Computed values

- Ir-substituting Sn at the [001] symmetric tilt Σ5 (310) grain boundary in CsCl-type IrAl, Ir substitutional site, 2.1 Å off the boundary plane, 1 solute/0.85 nm²: DFT (r2SCAN) (remark: not checked against measurements) segregation energy relative to a substitutional site in bulk IrAl (negative = favorable segregation) -1.63 eV